Computed values

- trigonal BaIrPtO6 (space group No. 149), +1% biaxial strain in the (0001) plane: OFR2 electronic density of states near the Fermi level (within about 0.2 eV) 0.440 states/eV per atom, spin polarization around the Fermi energy -5.55 %, maximum atom-resolved spin moment 1.102 μB, elastic strain energy 2.060 meV/atom, average of the two in-plane principal stresses (tension taken as positive) 1.968 GPa
- monoclinic Sc6TeSSe (space group No. 8): mBEEF (remark: doubtful: the average over energy may be far from the value at the Fermi level itself, and can even change the other way) electronic density of states near the Fermi level (within about 0.2 eV) 0.699 states/eV per atom
- SrPd2Si2 (space group P4/nmm), +3.38% shear strain between [001] and [110]: HSE06 electronic density of states near the Fermi level (within about 0.2 eV) 0.365 states/eV per atom
- trigonal Pd2Zn3 (space group No. 164), +3% biaxial strain in the (0001) plane, other dimensions held: r²SCAN electronic density of states near the Fermi level (within about 0.2 eV) 0.350 states/eV per atom, elastic strain energy 20.24 meV/atom, average of the two in-plane principal stresses (tension taken as positive) 6.547 GPa
- Nb2GaC MAX phase (space group P63/mmc), +2.4% uniaxial strain along [11-20]: rev-vdW-DF2 electronic density of states near the Fermi level (within about 0.2 eV) 0.452 states/eV per atom
- hexagonal Sc3Pd2Al4 (space group No. 174): AM05 electronic density of states near the Fermi level (within about 0.2 eV) 0.379 states/eV per atom
- cubic V3W5 (space group No. 229), -2.4% uniaxial strain along [111]: r²SCAN electronic density of states near the Fermi level (within about 0.2 eV) 0.556 states/eV per atom, stress along the uniaxial loading direction (positive for tension) -7.787 GPa
- Ni5Cu2Au2 (space group Immm), +2% biaxial strain in the (001) plane, other dimensions held: PBEsol electronic density of states near the Fermi level (within about 0.2 eV) 1.422 states/eV per atom, spin polarization around the Fermi energy -62.96 %, maximum atom-resolved spin moment 0.380 μB, average of the two in-plane principal stresses (tension taken as positive) 7.965 GPa
- monoclinic ZrScAg8 (space group No. 12): r²SCAN electronic density of states near the Fermi level (within about 0.2 eV) 0.476 states/eV per atom
- monoclinic Pt3SSe3Te2 (space group No. 8): rev-vdW-DF2 electronic density of states near the Fermi level (within about 0.2 eV) 0.251 states/eV per atom
- rhombohedral InB4P3Sb2 (space group No. 160): LDA electronic density of states near the Fermi level (within about 0.2 eV) 0.092 states/eV per atom
- rhombohedral Hg2CdSn2S5 (space group No. 160): rMGGAC electronic density of states near the Fermi level (within about 0.2 eV) 0.119 states/eV per atom